- Rb2ZnGeTe4 [I-42m, No. 121]: HSE06 calculated least direct gap 1.61 eV, calculated band gap with spin-orbit coupling 1.05 eV